Calculated properties

| Compound | Space group | Case | Method | Remark | Result |
|---|---|---|---|---|---|
| alpha-quartz silica | P3_221 | Mg-vacancy pair (Mg_Si–Va_O), charge -1, spin 1/2, about C1 symmetry, nucleus: O with 1 Si at 1.55 Å and 1 Mg at 1.82 Å, 4.28 Å from the atom with the most spin | PBEsol on HSE06 geometries | - | isotropic ¹⁷O hyperfine coupling a -2.75 MHz; axial ¹⁷O hyperfine coupling b (A∥ = a + 2b) -1.42 MHz; quadrupole coupling eQVzz/h of ¹⁷O -2.30 MHz; net spin on the atom (in its Voronoi cell) 0.010 electrons |
| ZnO (zinc oxide) | - | N-vacancy pair (N_O–Va_O), q = 0, S = 1/2, approximate Cs symmetry | PBEsol on HSE06 geometries | this charge is never the stable one | net spin on all the N atoms 0.07 electrons; net spin on all the O atoms 0.38 electrons; net spin on all the Zn atoms 0.55 electrons |
| HfSiO4 in non-crystalline form | - | reaction Si-O + H2O → Si-OH + H-O of one molecule with one Si-O bond, site selected as typical, Si–O distance 1.62 Å, first shell of 4 O for the attacked Si and 2 Si for the leaving O, Si–O–Si = 140° | rev-vdW-DF2 on r²SCAN+rVV10 geometries | barely checked against measurements; a learned potential made the glass; probably about 0.2 eV too low, to judge by coupled cluster on molecules; the search is unsure in glasses with a metal; the highest of 2 saddles | transition-state energy (relative to the free gas and the empty glass) 1.49 eV |
| w-AlN:La with La at 8.33% of cation sites | - | (0001)-oriented film at 0% biaxial strain, single Al44La4N48 special quasirandom structure | DFT-PBEsol | not checked against measurements | static permittivity perpendicular to c (at fixed strain) 10.04; static permittivity along c (at fixed strain) 12.11 |
| bare (-111) surface of monoclinic ZrO2 | - | etch step CH2F2(g) → CH2F (on 1 O) + F (on 1 Zr) (CH2F2 breaking its C-F bond), computational cell spanning 1.33 nm² in the surface plane | transition-state theory on r²SCAN+rVV10 | not checked against measurements | log10 of the rate of crossing the barrier in s⁻¹ (from the gas at 1 Torr, per free site, 250 °C) -4.5; log10 of the rate of crossing the barrier in s⁻¹ (from the gas at 1 Torr, per free site, 600 °C) -1.9; log10 of the rate constant of crossing the barrier in s⁻¹ (from the adsorbed state, 25 °C) -10.3; log10 of the rate constant of crossing the barrier in s⁻¹ (from the adsorbed state, 250 °C) -0.3; log10 of the rate constant of crossing the barrier in s⁻¹ (from the adsorbed state, 600 °C) 5.0 |
| amorphous In-Ga-Zn-O (In:Ga:Zn = 4:1:1) | - | O atom (bonded to 3 In and 1 Zn; 2.45 Å from the defect) at interstitial H (charge -1; as a hydroxyl; nearest metals Zn at 2.2 Å, In at 2.4 Å, In at 2.6 Å, Ga at 2.7 Å and Zn at 3.2 Å) | DFT-r2SCAN | such values missed their lab check; a learned potential made the glass; the structure isn't a minimum in HSE06; metals trap two of the electrons, and in HSE06 such forms are almost never as stable as charge +1; includes a lasting rearrangement of the glass | quadrupole coupling C_Q of ¹⁷O -1.54 MHz; field-gradient asymmetry η 0.48 |
| bond scission in a free Si(SiH3)3 molecule to form Si(SiH3)2 and SiH3 | - | - | PBE0-D3(BJ)//ωB97X-D3(BJ) | not checked against measurements | bond dissociation energy at 0 K 2.81 eV |
| zincblende silicon carbide | - | vanadium-for-Si substitution, in the q = +1 charge state | DFT-r2SCAN | - | distance from V to C (the 4 nearest C) 1.92 Å; stretching force constant between V and C (the 4 nearest C) 12.9 eV/Å² |
| rutile germanium dioxide | P4_2/mnm | Ti-for-Ge substitution (Ti_Ge), total magnetic moment 0 μB for q = 0 and 1 μB for q = -1 | DFT-HSE06 | - | transition level above valence band (0/-1) 3.56 eV; transition level below conduction band (0/-1) 0.21 eV |
| amorphous In-Ga-Zn-O (In:Ga:Zn = 5:1:3) | - | O atom (neighbours Ga at 1.82 Å (which has 4 O), In at 2.18 Å (6 O), In at 2.21 Å (6 O); 2.76 Å from the defect) at an O vacancy (charge 0; the missing O was bonded to 2 In and 1 Zn; nearest metals In at 1.4 Å, In at 2.1 Å, Zn at 2.2 Å, In at 3.2 Å and Zn at 3.3 Å) | LAK on r²SCAN geometries | such values missed their lab check; a learned potential made the glass | quadrupole coupling C_Q of ¹⁷O 3.44 MHz; field-gradient asymmetry η 0.52 |
| amorphous HfO2 between TiN(001) electrodes | - | Ti atom (bonded to 1 O at 1.89 Å and 5 N at 2.05 to 2.16 Å; bonded to the added O; in the electrode's outer plane) at interstitial O (1.7 Å into the amorphous HfO2 from the electrode's outer plane) in a stack | PBEsol ΔSCF on r²SCAN geometries | atoms' shifts narrowly missed their lab check; one small model of the interface; the stack has a lower, rebuilt form; includes a wider rearrangement of the stack; atoms move off their sites | core-level Ti 2p3/2 binding energy (from the Fermi level, calibrated to one measured line) 455.70 eV; core-level Ti 2p binding-energy shift (relative to the mean line inside the electrode without the defect) 0.09 eV; initial-state part of the Ti 2p shift (relative to the mean line inside the electrode without the defect) -0.03 eV; final-state (screening) part of the Ti 2p shift (relative to the mean line inside the electrode without the defect) 0.12 eV |
| O at the coincidence interface of Mo(110) with Ta-terminated WC-type TaN(0001) | - | one solute atom per 1.05 nm², matched at 15:14 surface cells, rotated by 0.4°, TaN strained by 1.4% and -0.7% | DFT-r2SCAN | not checked against measurements; an idealized interface, with no sites tried inside the TaN; the host has moments that may be an artifact | free-surface segregation energy from an interstitial site in bulk Mo (negative if bound) (solute on the TaN fracture surface) -5.53 eV |